Simulation summary

CoAu2Ag (#12), +0.8% uniaxial strain along [100] by PBEsol -> longest distance from Co to its first shell of neighbours 2.872 Å, mean transverse strain -0.307 %
CrPt2CoO4 (#2), +0.8% biaxial strain in the (010) plane by PBEsol -> longest distance from Co to its first shell of neighbours 1.915 Å, strain normal to the (010) plane -0.889 %
WCoSi (#38), +0.8% uniaxial strain along [010] by PBE -> longest distance from Co to its first shell of neighbours 2.801 Å, mean transverse strain -0.183 %
Fe3CoPd4Ni4 (#25) by PBEsol -> longest distance from Co to its first shell of neighbours 2.566 Å
Co4Ni3Cu (#47), +1.5% uniaxial strain along [010] by LDA -> longest distance from Co to its first shell of neighbours 2.479 Å, mean transverse strain -0.498 %
Fe2Co (#69), -1.5% biaxial strain in the (010) plane by PBEsol -> longest distance from Co to its first shell of neighbours 2.430 Å, strain normal to the (010) plane 1.072 %
FeCo2NiB4 (Pm), -1% biaxial strain in the (010) plane by LDA -> longest distance from Co to its first shell of neighbours 2.126 Å, strain normal to the (010) plane 0.979 %
TiTaNbCo9 (#38), +1% uniaxial strain along [100] by PBE -> longest distance from Co to its first shell of neighbours 2.584 Å, mean transverse strain -0.384 %
Fe14CoNi (#65) by PBEsol -> longest distance from Co to its first shell of neighbours 2.425 Å
NaCoO2 (#59), +2% uniaxial strain along [001] by PBE -> longest distance from Co to its first shell of neighbours 1.899 Å, mean transverse strain -0.555 %
Ru7Co (#47), +1.6% biaxial strain in the (001) plane by PBE -> longest distance from Co to its first shell of neighbours 2.726 Å, strain normal to the (001) plane -0.851 %
IrCo4Al7 (#47), +1% biaxial strain in the (001) plane by PBE -> longest distance from Co to its first shell of neighbours 2.767 Å, strain normal to the (001) plane -0.390 %